First-principles data

| compound | space group | system | functional | remark | result |
|---|---|---|---|---|---|
| GeP (germanium phosphide) | - | two-dimensional crystal, isotropic in-plane strain of +1.5% | DFT (LDA) | - | EA 4.3 eV |
| ordered Si$_{0.625}$Ge$_{0.375}$ | P$\bar{4}$3m | - | DFT-PBEsol | without LO-TO splitting | maximum zone-center phonon frequency (no LO-TO splitting) 466 1/cm |
| AgTlI$_{2}$ | I4/mcm | +0.5% (001) biaxial strain | HSE06@PBE | - | calculated smallest valence-to-conduction band gap at the same k-point 1.806 eV |
| B$_{6}$N$_{5}$P | Cm | - | DFT (r2SCAN) | - | cell volume per atom 7 Å³ per atom |